First-principles data

Compound, Space group, Functional, Result
Pb3MnBr8, "C222, No. 21", r2SCAN with spin–orbit coupling, orbital moment per Mn atom (M ∥ a) 0.013 μB; orbital magnetic moment of manganese with spins along the b axis 0.013 μB
GdZnSbO, "P4/nmm, No. 129", r2SCAN with spin–orbit coupling, orbital moment μ_L of Gd for spins parallel to the c axis 0.023 μB; orbital moment per Gd atom (M ∥ a) 0.021 μB
ScMoMn4, "F-43m, No. 216", r2SCAN with spin–orbit coupling, orbital magnetic moment of manganese with spins along the b axis 0.011 μB; orbital moment per Mn atom (M ∥ a) 0.008 μB
MgCo2IrC, "P4/mmm, No. 123", r2SCAN with spin–orbit coupling, orbital moment μ_L of Co for spins parallel to the c axis 0.009 μB; orbital moment μ_L of C for spins parallel to the c axis 0.006 μB; orbital moment per Co atom (M ∥ a) 0.032 μB; orbital moment per C atom (M ∥ a) -0.001 μB
Pt2MnAl, I4/mmm, r2SCAN with spin–orbit coupling, orbital moment μ_L of Mn for spins parallel to the c axis 0.015 μB; orbital moment per Mn atom (M ∥ a) 0.029 μB
TiCoSn, "Pnma, No. 62", r2SCAN with spin–orbit coupling, orbital moment μ_L of Ti for spins parallel to the c axis -0.002 μB; orbital moment μ_L of Co for spins parallel to the c axis 0.063 μB
MnPdRhS4, "Imma, No. 74", r2SCAN with spin–orbit coupling, orbital moment per Pd atom (M ∥ a) 0.028 μB; orbital magnetic moment of palladium with spins along the b axis 0.042 μB; orbital magnetic moment of rhodium with spins along the b axis 0.005 μB
TaCrIr2, "P4/mmm, No. 123", r2SCAN with spin–orbit coupling, orbital moment per Cr atom (M ∥ a) 0.025 μB
K2CaMnBr6, R-3, r2SCAN with spin–orbit coupling, orbital moment μ_L of Mn for spins parallel to the c axis 0.012 μB; orbital moment per Mn atom (M ∥ a) 0.012 μB
CuMnTeS, "R3m, No. 160", r2SCAN with spin–orbit coupling, orbital magnetic moment of manganese with spins along the b axis 0.013 μB; orbital magnetic moment of tellurium with spins along the b axis 0.024 μB; Cu orbital moment for magnetization along [0.58 0.29 1] 0.001 μB; Mn orbital moment for magnetization along [0.58 0.29 1] 0.003 μB; Te orbital moment for magnetization along [0.58 0.29 1] 0.012 μB
Hf3MnCo2, "P4/mmm, No. 123", r2SCAN with spin–orbit coupling, orbital moment per Mn atom (M ∥ a) 0.001 μB; orbital moment per Co atom (M ∥ a) 0.059 μB
Y6FeGe2, "P-62m, No. 189", r2SCAN with spin–orbit coupling, orbital moment μ_L of Fe for spins parallel to the c axis 0.047 μB; orbital moment per Fe atom (M ∥ a) 0.053 μB
La6FeGe2, "P-62m, No. 189", r2SCAN with spin–orbit coupling, Fe orbital magnetic moment (spin quantization axis along [120]) 0.040 μB
ScZrNi10, Pmmm, r2SCAN with spin–orbit coupling, orbital moment μ_L of Zr for spins parallel to the c axis -0.006 μB
ScHfMn4, "F-43m, No. 216", r2SCAN with spin–orbit coupling, orbital moment per Mn atom (M ∥ a) -0.001 μB; orbital magnetic moment of manganese with spins along the b axis -0.002 μB
K3LiNiO4, C2/c, r2SCAN with spin–orbit coupling, Ni orbital moment for magnetization along [1 0 0.54] 0.082 μB; Ni orbital moment for magnetization along [−0.03 0 1] 0.053 μB
MgMnPt2, "P4/mmm, No. 123", r2SCAN with spin–orbit coupling, orbital moment μ_L of Mn for spins parallel to the c axis 0.028 μB; orbital moment per Mn atom (M ∥ a) 0.015 μB
TiFe6Ga, "Cmmm, No. 65", r2SCAN with spin–orbit coupling, orbital moment μ_L of Ti for spins parallel to the c axis -0.019 μB; orbital magnetic moment of titanium with spins along the b axis -0.019 μB
Pt2MnIn, Pmmn, r2SCAN with spin–orbit coupling, Mn orbital moment for magnetization along [−0.01 1 0] 0.017 μB; orbital moment μ_L of Mn for spins parallel to the c axis 0.032 μB
Ba4Sb2N, "I4/mmm, No. 139", r2SCAN with spin–orbit coupling, orbital moment μ_L of N for spins parallel to the c axis -0.021 μB
LaCo3, "Pmmn, No. 59", r2SCAN with spin–orbit coupling, orbital moment per La atom (M ∥ a) -0.006 μB
RhPt3, "I4/mmm, No. 139", r2SCAN with spin–orbit coupling, orbital moment μ_L of Rh for spins parallel to the c axis 0.023 μB; orbital moment per Rh atom (M ∥ a) 0.038 μB
WMnCoIr, "Pmmm, No. 47", r2SCAN with spin–orbit coupling, orbital magnetic moment of tungsten with spins along the b axis -0.023 μB; orbital magnetic moment of iridium with spins along the b axis 0.027 μB; orbital moment μ_L of W for spins parallel to the c axis -0.026 μB
Fe2Co3Ge, P-3m1, r2SCAN with spin–orbit coupling, orbital moment μ_L of Fe for spins parallel to the c axis 0.048 μB; orbital moment per Fe atom (M ∥ a) 0.049 μB
LuFe4Ge2, P42/mnm, r2SCAN with spin–orbit coupling, orbital moment μ_L of Lu for spins parallel to the c axis -0.021 μB; orbital moment μ_L of Fe for spins parallel to the c axis 0.065 μB; orbital moment per Lu atom (M ∥ a) -0.027 μB; orbital moment per Fe atom (M ∥ a) 0.070 μB
CrPd9Zn2, "P4/mmm, No. 123", r2SCAN with spin–orbit coupling, orbital moment μ_L of Cr for spins parallel to the c axis 0.009 μB; orbital moment per Cr atom (M ∥ a) 0.016 μB
Ni6PdAl, "P4/mmm, No. 123", r2SCAN with spin–orbit coupling, orbital moment μ_L of Pd for spins parallel to the c axis 0.027 μB
Hf2Co3Zn2, "C2/m, No. 12", r2SCAN with spin–orbit coupling, Hf orbital moment for magnetization along [0.73 0 1] -0.009 μB; Hf orbital moment for magnetization along [1 0 −0.64] -0.012 μB
Ti2V3Cr, "R-3m, No. 166", r2SCAN with spin–orbit coupling, orbital moment μ_L of Cr for spins parallel to the c axis -0.013 μB; orbital moment per Cr atom (M ∥ a) -0.008 μB
Zr6FeAu2, "P-62m, No. 189", r2SCAN with spin–orbit coupling, orbital moment μ_L of Fe for spins parallel to the c axis 0.018 μB; orbital moment per Fe atom (M ∥ a) 0.030 μB
TiFeNiGa, F-43m, r2SCAN with spin–orbit coupling, orbital moment μ_L of Fe for spins parallel to the c axis 0.028 μB; orbital moment per Fe atom (M ∥ a) 0.030 μB
MgCrP2O7, "P-1, No. 2", r2SCAN with spin–orbit coupling, Cr orbital moment for magnetization along [−0.66 −0.08 1] -0.033 μB; Cr orbital moment for magnetization along [−0.04 1 0.04] -0.011 μB